Computed values

Tl₂Pb₂Ge₂O₇ (P-3m1) / r²SCAN / conduction-band density of states effective mass: 0.77 m_e / smallest principal value of the conduction-band effective mass tensor: 0.45 m_e / electron effective mass in the heaviest direction: 0.60 m_e / vertical energy gap from the conduction band edge to the next band up: 1.66 eV / hole density-of-states effective mass: 5.22 m_e / hole effective mass in the lightest direction: 1.68 m_e
LiOH (P4/nmm) / r²SCAN / conduction-band density of states effective mass: 0.68 m_e / smallest principal value of the conduction-band effective mass tensor: 0.68 m_e / electron effective mass in the heaviest direction: 0.72 m_e / vertical energy gap from the conduction band edge to the next band up: 2.38 eV / hole density-of-states effective mass: 5.39 m_e / hole effective mass in the lightest direction: 3.15 m_e